Computed values

When Cr substituting for Ti in 1T-TiTe2 [P-3m1] (1 in 9) is calculated with rev-vdW-DF2, the cell length a is 3.753 Å, the lattice parameter c is 6.501 Å, the average distance from the dopant site to its 6 nearest neighbors is 2.724 Å and the change in average atomic volume is -0.296 %. We ran HSE06 on the rhombohedral TaIr₃(0001) surface [R3̄m] (d_slab = 17.8 Å) and found that its calculated band gap Eg is 0.00 eV.